Computed values

crystal; case; functional; remark; result
slab model of the orthorhombic Pca21 HfO₂ (111) surface (free-standing, 5 cation layers); polar along c, each face carrying 2 H₂O per 45 Å² surface cell; one-shot HSE06 on r²SCAN+rVV10 orbitals and geometries; "not checked against measurements; sensitive to the arrangement of H; the k-mesh can miss a band edge"; "electron affinity (from the bulk band edge, polarization's positive face) 0.94 eV; electron affinity (from the bulk band edge, polarization's negative face) 2.58 eV"
free-standing (100) slab of antipolar orthorhombic (Pbca) ZrO₂ with 6 cation layers; (a, b, c) = (10.1, 5.3, 5.1) Å for indexing, 2:1 F-for-O exchange on both faces, 1 O replaced per face per 27 Å² cell; HSE06 on r²SCAN+rVV10 geometries; "not checked against measurements; the k-mesh can miss a band edge"; electron affinity (from the bulk band edge, mean of both faces) 4.37 eV
a free-standing (100) film of 5 cation layers cut from tetragonal (P42/nmc) Hf0.5Zr0.5O2; indexed on a 3.6 × 3.6 × 5.2 Å cell, Hf and Zr in alternate planes, bare; r²SCAN+rVV10; "not checked against measurements; the k-mesh can miss a band edge"; electron affinity (from the bulk band edge, mean of both faces) 1.40 eV
free-standing (100) film of 7 cation layers cut from body-centred tetragonal (P42/mnm) AlN; 5.3 x 5.3 x 3.1 Å reference cell for hkl, uncovered surfaces; one-shot HSE06 on r²SCAN+rVV10 orbitals and geometries; "not checked against measurements; the k-mesh can miss a band edge"; electron affinity (from the bulk band edge, mean of both faces) 1.57 eV